{"compound": "Al₈Mo₃", "space_group": "C2/m", "system": "point defect v_Al, cell_angle_beta 101", "method": "r²SCAN", "remark": "this method missed its lab check on diffusion in compounds", "effective energy of formation of the defect at 300 °C, stoichiometric crystal [eV]": 2.13}
{"compound": "Ti adatom on Al/Ti-terminated Cmmm Al2Ti(010)", "system": "energetically favored termination of the ideal surface, Miller indices for a < b", "method": "GGA-PBEsol", "remark": "not checked against measurements; its lowest form is Ti on Al's site plus Al adatom; uses lower magnetic states in which it wasn't relaxed", "effective formation energy (stoichiometric bulk reference, 300 °C) [eV]": 2.41}